Calculated properties

RPBE on rescaled rev-vdW-DF2 geometries run on Ru in place of one Ir atom 4.4 Å below the Al/Ir-terminated IrAl(110) surface (remark: the same calculation in rev-vdW-DF2 missed its lab check on pure metals) finished: Ru_Ir defect formation energy with chemical potentials from solid Ru and solid Ir = 0.15 eV
BEEF-vdW on rescaled rev-vdW-DF2 geometries run on Ti in place of one Si atom in the top plane of the Ni/Si-terminated NiSi(111) surface, axes b < a < c (remark: the same calculation in rev-vdW-DF2 missed its lab check on pure metals) finished: Ti_Si defect formation energy with chemical potentials from solid Ti and solid Si = 0.12 eV, E_seg (vs. equivalent site 4.9 Å deep, negative when this site is preferred) = -0.35 eV
RPBE on rescaled rev-vdW-DF2 geometries run on P substituting for one Ti atom at a depth of 5.1 Å in Si/Ti-terminated TiSi(210), axes b < c < a, P relaxes off the site (remark: the same calculation in rev-vdW-DF2 missed its lab check on pure metals) finished: substitution energy of P for Ti (P referenced to gas-phase PH3 minus 3/2 H2, Ti to solid Ti) = 3.59 eV
rev-vdW-DF2 run on Ta substituting for one Ni atom at a depth of 4.2 Å in Al/Ni-terminated NiAl(110) (remark: this method missed its lab check on pure metals) finished: Ta-on-Ni substitutional formation energy E_form with chemical potentials from the elemental solids (Ni ferromagnetic) = 2.61 eV
RPBE on rescaled rev-vdW-DF2 geometries run on substitutional Zn at the Ir site 0.8 Å below the Si-terminated IrSi(011) surface, lattice constants ordered b < a < c (remark: the same calculation in rev-vdW-DF2 missed its lab check on pure metals) finished: Zn_Ir defect formation energy with chemical potentials from solid Zn and solid Ir = 0.65 eV
rev-vdW-DF2 run on substitutional S impurity at a lattice site 2.2 Å beneath the (110) surface of W (remark: this method missed its lab check on pure metals) finished: reaction energy for substituting S for W, consuming H2S(g) and releasing H2(g) and W(s) = 2.19 eV, E_seg (vs. equivalent site 4.4 Å deep, negative when this site is preferred) = 0.10 eV
RPBE on rescaled rev-vdW-DF2 geometries run on P substituting for one Co atom at a depth of 4.1 Å in Al/Co-terminated CoAl(110) (remark: the same calculation in rev-vdW-DF2 missed its lab check on pure metals) finished: substitution energy ΔE_sub (P source: PH3 gas minus 3/2 H2, Co sink: bulk ferromagnetic Co) = 2.45 eV
RPBE on rescaled rev-vdW-DF2 geometries run on Si-terminated PtSi(011) surface with one Si atom at 5.1 Å depth replaced by Ti, lattice constants ordered b < a < c (remark: the same calculation in rev-vdW-DF2 missed its lab check on pure metals) finished: Ti_Si defect formation energy with chemical potentials from solid Ti and solid Si = 0.27 eV
RPBE on rescaled rev-vdW-DF2 geometries run on Al-terminated RuAl(100) surface with one Al atom at 5.8 Å depth replaced by As (remark: the same calculation in rev-vdW-DF2 missed its lab check on pure metals) finished: substitution energy of As for Al (As referenced to gas-phase AsH3 minus 3/2 H2, Al to solid Al) = 0.31 eV
BEEF-vdW on rescaled rev-vdW-DF2 geometries run on substitutional Ga on the Ni site 3.8 Å below the Ni-terminated δ-Ni2Si(100) surface, axis convention b < a < c, Ga relaxes away from the substitutional site (remark: the same calculation in rev-vdW-DF2 missed its lab check on pure metals; the clean slab may be magnetic; a host atom moved far off its site) finished: substitution energy ΔE_sub (Ga source: GaH3 gas minus 3/2 H2, Ni sink: bulk ferromagnetic Ni) = -0.01 eV
rev-vdW-DF2 run on Ru substituting for one Sc atom at a depth of 4.9 Å in Al/Sc-terminated Al3Sc(111) (remark: this method missed its lab check on pure metals) finished: Ru_Sc defect formation energy with chemical potentials from solid Ru and solid Sc = 1.62 eV
r2SCAN+rVV10 on rescaled rev-vdW-DF2 geometries run on ferromagnetic Ni(100) slab with one P-for-Ni substitution 3.4 Å below the surface (remark: the same calculation in rev-vdW-DF2 missed its lab check on pure metals) finished: substitution energy ΔE_sub (P source: PH3 gas minus 3/2 H2, Ni sink: bulk ferromagnetic Ni) = -1.07 eV, E_seg (vs. equivalent site 5.2 Å deep, negative when this site is preferred) = 0.05 eV